When the gas-phase abstraction Co(tmeda)Cl2 + H → Co(CH3N(CH3)CH2CHN(CH3)CH3)Cl2 + H2 (tmeda: tetramethylethylenediamine) is calculated with PBE0-D3(BJ)//ωB97X-D3(BJ) (remark: the same calculation in ωB97M-V missed its lab check on transition metals' reaction enthalpies; spin-contaminated), the H(products) − H(reactants) at 298 K is -42.8 kJ/mol.
When the gas-phase reaction Al(CH3CH(CH2)CH3)2I → AlH(CH3CH(CH2)CH3)I + CH3C(CH2)CH3 is calculated with r²SCAN-D4//PBE0-D3(BJ) (remark: the same calculation in ωB97M-V missed its lab check), the 298 K enthalpy of reaction is 112.0 kJ/mol.
We ran r²SCAN-D4//PBE0-D3(BJ) on the gas-phase reaction BiH2Et → BiH + C2H6 (remark: not checked against measurements; spin-orbit coupling is treated only roughly) and found that its molar enthalpy of reaction, Δ_rH_m, at 298 K is -27.6 kJ/mol.
When the exchange reaction SiH(CH$_{3}$)$_{3}$(g) + BH$_{3}$(g) → SiH$_{2}$(CH$_{3}$)$_{2}$(g) + BH$_{2}$CH$_{3}$(g) is calculated with PBE0-D3(BJ)//ωB97X-D3(BJ) (remark: not checked against measurements), the H(products) − H(reactants) at 298 K is -13.8 kJ/mol.
We ran ωB97M-V//PBE0-D3(BJ) on the gas-phase reaction [CH3][N]1[SiH]2[N]([CH3])[C]12[CH3] → [CH3][N]1[Si]2[N]([CH3])[C]12[CH3] + H (remark: not checked against measurements) and found that its 298 K enthalpy of reaction is 307.1 kJ/mol.
When the gas-phase reaction MoO2F2 + NH3 → MoO2F(NH2) + HF is calculated with ωB97M(2)//PBE0-D3(BJ) (remark: not checked against measurements), the molar enthalpy of reaction, Δ_rH_m, at 298 K is 42.9 kJ/mol.
When the gas-phase abstraction PtF6 + SiH3 → PtF5 + SiH3F is calculated with PW6B95-D3(BJ)//ωB97X-D3(BJ) (remark: the same calculation in ωB97M-V missed its lab check on transition metals' reaction enthalpies; strong spin-orbit coupling is left out), the H(products) − H(reactants) at 298 K is -430.5 kJ/mol.
We ran optB88-vdW//PBE0-D3(BJ) on the gas-phase reaction MoOBr3 → MoOBr2 + Br (remark: not checked against measurements) and found that its 298 K enthalpy of reaction is 297.6 kJ/mol.